[r2SCAN meta-GGA] HfO2 covered by largely disordered HfIr, with 2 O/nm² at the interface (remark: a learned potential made the glass): Φ_m of the separated electrode = 3.911 eV, unrelaxed W_ad = 4.197 J m-2
[r2SCAN meta-GGA] HfSiO4 covered by crystalline Y, with 4.5 O/nm² at the interface (remark: a learned potential made the glass): Φ_m of the separated electrode = 3.083 eV, unrelaxed W_ad = 3.666 J m-2